Simulation summary

We ran LDA on Ag3PTe2S2 [Pc, #7] (remark: doubtful: it includes the strain energy of another functional's geometry) and found that its formation energy is 0.0 eV/atom.
We ran r2SCAN on the (11-20) facet of LaPt4CuGa2 [R-3m, #166] (t_film = 6.4 Å) and found that its work function is 4.4 eV.
When Zr2PdNiCu2In2 [P-4m2, #115] is calculated with r2SCAN, the lattice constant a is 4.514 Å and the lattice constant c is 6.461 Å.
When BaSrZn6In [P3m1, #156] is calculated with PBEsol, the formation energy is -0.2 eV/atom.
We ran r2SCAN on a substitutional antimony impurity at the molybdenum site in TiMoN [P4/nmm, #129] (site fraction 1/8) and found that its lattice constant a is 3.040 Å, its lattice constant c is 7.786 Å, its mean distance from the doped site to its nearest neighbour is 2.191 Å and its change in volume per atom is 1.262 %.
We ran HSE06 on a substitutional zirconium impurity at the scandium site (site 2 of 2) in ordered Sc0.4In0.2Al0.4N [I4mm, #107] (site fraction 1/10) (remark: doubtful) and found that its net spin moment of the cell is 0.000 μB and its largest spin moment on one atom is 0.000 μB.
We ran r2SCAN on a neutral nitrogen vacancy (next to 4 Y and 2 Zr) in Y5Zr3N8 [R-3m, #166] (32-atom supercell, referenced to the pure elements) and found that its formation energy is 4.4 eV.
When SrAu2Zn2 [P4/nmm, #129] is calculated with GAM, the calculated band gap is 0.0 eV.
We ran PBEsol on the (10-11) surface of Nb7Rh6 [R-3m] (8.9 Å film) and found that its density of states within about 0.2 eV of the Fermi level is 1.167 states/eV per atom.
When the (110) facet of Sc2FeAg [P4/mmm, #123] (t_film = 6.6 Å) is calculated with WC (remark: doubtful), the density of states within about 0.2 eV of the Fermi level is 1.174 states/eV per atom.
When a neutral W interstitial in W3MoS7Se [Pm] (24-atom cell) is calculated with rVV10 (remark: doubtful), the net spin moment of the cell is 0.308 μB and the largest spin moment on one atom is 0.079 μB.
When the (11-20) facet of BaLaPd2P2 [P-3m1, #164] (t_film = 6.3 Å) is calculated with HSE06, the calculated band gap is 0.0 eV.
When Mn substituting for Mg (3-fold site) in Mg3BN3 [P63/mmc] (1 in 24) is calculated with TASK, the net spin moment of the cell is 4.972 μB and the largest spin moment on one atom is 4.408 μB.
We ran r2SCAN+rVV10 on a neutral cobalt-on-nickel antisite defect in Ti2CoNiSi2 [Pmc21, #26] (24-atom supercell, referenced to the pure elements) (remark: doubtful: it includes the strain energy of another functional's geometry) and found that its formation energy is 0.3 eV.
When the (110) surface of MgSO4 [I41/amd] (11.6 Å film) is calculated with TASK, the electron affinity is 0.3 eV.
When a neutral chromium vacancy in MgCr2Te4 [Fd-3m, #227] (28-atom supercell, referenced to the pure elements) is calculated with r2SCAN+rVV10 (remark: doubtful: it includes the strain energy of another functional's geometry), the formation energy is 3.1 eV.